Task: estimate the DFT-r2SCAN result for Ti substituting for W in ZnWO4 in P2/c (1 in 4).
Answer: lattice parameter a 4.623 Å, unit-cell edge length b 5.711 Å, c 4.952 Å, ⟨d_NN⟩ (dopant site, 6-fold coordination) 1.978 Å and change in average atomic volume -0.542 %

Task: estimate the PET-OMAD-S (machine-learned potential) result for Ta4W3Mo4 in C2/m, No. 12.
Answer: B_0 240 GPa

Q: What does DFT-PBEsol give for Pb3ZnSTe3 in Amm2, No. 38 (remark: doubtful)?
A: The reciprocal of the direction-averaged inverse hole effective mass is 0.279 m_e.

Task: estimate the SevenNet-l3i5 (machine-learned potential) result for RuCo2Ni in P4/mmm.
Answer: formation energy per atom 0.12 eV atom⁻¹